{"formula": "MgZn3Se4", "sg": "C2/m", "xc": "PBEsol", "remark": "doubtful: the gap is so narrow that the bands may be crossed or inverted", "theoretical minimum direct energy gap [eV]": 0.291}
{"formula": "In6P4AsSb", "sg": "No. 156", "xc": "PET-MAD-S 1.6 (machine-learned potential)", "G_Hill [GPa]": 26.68, "modulus of elasticity (Hill average) [GPa]": 69.61, "single-crystal elastic constant C11 [GPa]": 95.96, "single-crystal elastic constant C12 [GPa]": 44.17, "single-crystal elastic constant C13 [GPa]": 34.30, "single-crystal elastic constant C33 [GPa]": 117.7}
{"formula": "Cu4Co8Sn3Si", "sg": "No. 166", "xc": "PBEsol", "lattice constant a [Å]": 4.075, "lattice parameter c [Å]": 40.10, "ρ_calc [g/cm^3]": 9.585, "average nearest-neighbor distance [Å]": 2.423, "d_min(Sn–first shell) [Å]": 2.508, "longest Sn–X distance (X = first-shell neighbor) [Å]": 2.896}
{"formula": "Au8Zn2Al", "sg": "No. 12", "xc": "r²SCAN", "density of states within about 0.4 eV of the Fermi energy [states/eV per atom]": 0.260, "G_Hill [GPa]": 14.27, "modulus of elasticity (Hill average) [GPa]": 41.11, "Voigt-Reuss-Hill Poisson ratio ν_VRH": 0.441, "vL (polycrystal) [km s⁻¹]": 2.939, "polycrystalline transverse sound velocity [km s⁻¹]": 0.957}